Simulation summary

At the r2SCAN on r2SCAN+rVV10 geometries level, a surface O atom (bonded to Si, and to Hf of the adsorbate; 0.3 Å below the adsorbate-free surface's top heavy atom) beside the adsorbed product of the step O-HfI3* + H2O → O-HfI2(OH)* + HI (earlier: HfI4 binds at O-H and loses I as HI) on α-cristobalite SiO2(101) with 4.9 single silanols per nm² (coverage 0.61 per nm²) (remark: the product may have lower forms) shows a Bader charge on O in the ground state of -1.42 e and a QTAIM charge of O in the presence of the core hole, including the hole's charge of -0.82 e. According to r2SCAN on r2SCAN+rVV10 geometries, a surface O atom (bonded to 2 Hf, and to Hf of the adsorbate; 0.2 Å below the adsorbate-free surface's top heavy atom) beside the adsorbed product of the step O-H* + HfCl4 → O-HfCl3* + HCl on monoclinic HfO2(001) hydroxylated to 7.6 bridged OH groups/nm² (coverage 0.95 per nm²) (remark: the product may have lower forms) has a Bader charge on O in the ground state of -1.29 e and a QTAIM charge of O in the presence of the core hole, including the hole's charge of -0.79 e.